{"compound": "Ni₃TaSe₄", "space_group": "P-43m, no. 215", "method": "r2SCAN+rVV10", "largest local moment [μB]": 0.80, "magnetization [T]": 0.21, "Fermi-level spin polarization magnitude [%]": 81, "lowest energy among non-FM spin configurations, referenced to FM [meV per magnetic atom]": 23.2}
{"compound": "NaMgAlO₃", "space_group": "C2/m, no. 12", "method": "r2SCAN", "density ρ [g/cc]": 3.64, "decomposition energy (negative if stable) [meV atom⁻¹]": 76, "cohesive energy per atom [eV/atom]": 5.27}
{"compound": "InCrS₂", "space_group": "R3m, no. 160", "method": "r2SCAN+rVV10", "formation enthalpy [eV/atom]": -0.8}
{"compound": "Cs2AlHF4", "space_group": "P4/mmm", "method": "r2SCAN", "total magnetic moment per atom [μ_B/atom]": 0.0}
{"compound": "CsO₂ (cesium superoxide)", "space_group": "Pnma, no. 62", "method": "r2SCAN+U", "density ρ [g/cc]": 3.86, "expt.": "CsO2 (I4/mmm): density = 3.77 g/cm³ (292 K, pycnometry in toluene)"}
{"compound": "Na2In2GeSe6", "space_group": "Cc", "method": "r2SCAN+rVV10", "formation enthalpy [eV/atom]": -0.8}
{"compound": "LaCo₄Si₂B₂", "space_group": "P-4, no. 81", "method": "PBE", "total magnetic moment per atom [μ_B/atom]": 0.0}
{"compound": "NbBe₂H₉", "space_group": "P422, no. 89", "method": "r2SCAN", "density ρ [g/cc]": 1.90, "decomposition energy (negative if stable) [meV atom⁻¹]": 104, "cohesive energy per atom [eV/atom]": 2.93, "total DOS at the Fermi energy [per eV per atom]": 0.02}